Computed values

Compound & Symmetry & Case & Functional & Remark & Result \\
\hline
Ba2SrCa & F-43m & neutral Ba-on-Ca antisite, 32-atom cell & LDA & - & density of states within about 0.4 eV of the Fermi level 1.228 states/eV per atom \\
Cu₂ZnSiS₂Te₂ & #42 & - & N12 & - & formation energy -0.27 eV/atom \\
cubic monocalcium silicate perovskite & - & Nb atom occupying a Ca lattice site (NbCa), site fraction 1/8 & PBEsol & - & computed widest gap near the Fermi level 3.185 eV; computed gap between filled and empty levels 0.000 eV \\
NiAl₂Ru₂ & #83 & - & r2SCAN+rVV10 & - & density of states within about 0.4 eV of the Fermi level 0.572 states/eV per atom \\
V3Mo2Ru & P4/mmm & - & PBEsol & - & density of states within about 0.4 eV of the Fermi level 0.705 states/eV per atom \\
Fe2Pt3 & Fdd2 & (100) surface, 6.9 Å film & PBEsol & - & density of states within about 0.2 eV of the Fermi level 1.005 states/eV per atom; spin polarisation near the Fermi level -52.95 %; largest spin moment on one atom 3.080 μB \\
CaLa3Ti4O12 & Pm & S substituting for O (site 7 of 8), 1 in 24 & AM05 & doubtful: it includes the strain energy of another functional's geometry & substitution energy 4.57 eV \\
TiVMn₂S₈ & #2 & - & r2SCAN+rVV10 & - & formation energy -1.10 eV/atom \\
Au3Cu2Ge & P4/mmm & (110) surface, 6.6 Å film & r2SCAN & - & surface energy 0.95 J/m2 \\
Fr₄HgP₂ & #12 & - & SCAN+rVV10 & - & computed band gap 0.45 eV \\
YAgS2 & P-421m & neutral Y vacancy, 32-atom cell, from the pure elements & MACE-MPA-0+D3(BJ) (machine-learned potential) & - & formation energy 7.70 eV \\
Cu7Zn & Fm-3m & neutral Zn-on-Cu antisite (next to 10 Cu and 2 Zn), 32-atom cell & r2SCAN+D3(BJ) & - & density of states within about 0.4 eV of the Fermi level 0.268 states/eV per atom \\
Sc4Zr & I4/m & (110) surface, 10.1 Å film & HSE06 & doubtful: it includes the strain energy of another functional's geometry & surface energy 1.30 J/m2 \\
Sb₂SSeI₂ & #6 & neutral Se on the I site (SeI) (3-fold site), relative to the pure elements, supercell of 24 atoms & LDA & - & formation energy 1.43 eV \\
Pd₄Ag₃Te & #139 & neutral Te vacancy (VTe), relative to the pure elements, supercell of 32 atoms & BEEF-vdW & doubtful: it includes the strain energy of another functional's geometry & formation energy 1.41 eV \\
VNi₃(001) & #59 & 8.7 Å slab & r2SCAN & - & density of states within about 0.2 eV of the Fermi level 0.902 states/eV per atom \\